{"formula": "orthorhombic Hf₃Ga₃Al₂", "sg": "Pmmm, orthorhombic", "xc": "LDA", "formation energy from the elements [eV per atom]": -0.5}
{"formula": "monoclinic Fe₂Pd₃Ni₃", "sg": "Pm, monoclinic", "case": "biaxially strained by +1.5% in the (001) plane, cell otherwise fixed", "xc": "LAK", "total magnetic moment per atom [μB/atom]": 1.2}
{"formula": "triclinic C₆H₃I₂NSe₃", "sg": "P1̄, triclinic", "xc": "rSCAN", "remark": "doubtful: it includes the strain energy of another functional's geometry", "formation energy from the elements [eV per atom]": 0.2}
{"formula": "FeCo4In5", "sg": "P4/mmm", "xc": "PBEsol", "cell volume per atom [Å3/atom]": 15}
{"formula": "rhombohedral AgCN (silver(I) cyanide)", "sg": "R3m, rhombohedral", "case": "biaxially strained by +0.5% in the (112̄0) plane", "xc": "TPSSh", "computed direct gap E_g,dir [eV]": 4.708}
{"formula": "orthorhombic NiPt₃Te₄", "sg": "Fmmm, orthorhombic", "case": "biaxially strained by +2% in the (001) plane", "xc": "r2SCAN", "cell volume per atom [Å3/atom]": 26}
{"formula": "orthorhombic Na₂SiSe₃", "sg": "Cmc2₁, orthorhombic", "xc": "HSE06", "longest Na bond length in the first coordination shell [Å]": 3.170}
{"formula": "trigonal HfZr₃S₆Se₂", "sg": "P3m1, trigonal", "xc": "r²SCAN+rVV10", "harmonic mean of the directional hole effective masses [m_0]": 0.276, "median optical excitation energy [eV]": 4.165}